DFT results

Formula  Space group  System  Theory  Lattice thermal conductivity within one 100 nm grain (a) [W/(m K)]  Lattice thermal conductivity within one 100 nm grain (b) [W/(m K)]  Lattice thermal conductivity within one 100 nm grain (c) [W/(m K)]
copper phosphate  P-1  T = 600 K  DFT-r2SCAN  2.7  1.6  2.8
Ti(AsO4)F  C2/c  T = 600 K  DFT-r2SCAN  3.5  1.6  3.3
La2AgGaS5  Cmc21  T = 300 K  DFT-r2SCAN  1.3  0.48  0.61
Ga2AlCrS6  C2/c  T = 600 K  DFT-r2SCAN  1.6  1.8  2.4